{"compound": "ScCdNi4", "space_group": "F-43m, No. 216", "system": "+2% uniaxial deformation along [001], cell otherwise fixed", "method": "HSE06", "theoretical band gap [eV]": 0.0}
{"compound": "HfZrRu2Sb2", "space_group": "P-4m2, No. 115", "method": "PBEsol", "density of states within about 0.4 eV of the Fermi level [states/eV per atom]": 1.059, "highest zone-centre vibration of the computed cell [cm⁻¹]": 205.8, "energy of mixing from HfRuSb and ZrRuSb in the F-43m structure [meV/atom]": -0.442}
{"compound": "SrCaAuBi", "space_group": "F-43m, No. 216", "method": "HSE06", "theoretical band gap [eV]": 0.4}
{"compound": "delafossite CuGaO2", "space_group": "R-3m, No. 166", "method": "PBEsol", "energy relative to the P63/mmc structure [meV/atom]": -0.08}
{"compound": "TaRh2Ru", "space_group": "P4/mmm", "method": "r2SCAN", "formation energy [eV per atom]": -0.5}
{"compound": "AgIn2AsS2", "space_group": "I-4m2", "system": "at 2 GPa", "method": "LDA", "lowest optical phonon at the zone centre (negative if imaginary) [cm⁻¹]": 32.02}
{"compound": "A15 Fe", "space_group": "Pm-3n", "method": "AM05", "magnetic moment [μB per atom]": 2.4, "lab value": "Fe (bcc, Im-3m): saturation moment per atom 2.2 μB (0 K)"}
{"compound": "hawleyite (CdS)", "system": "uniaxial strain ε = +1% along [001]", "method": "HSE06", "theoretical band gap [eV]": 1.9, "lab value": "unstrained CdS (sphalerite, F-43m): band gap 2.42 eV (298 K)"}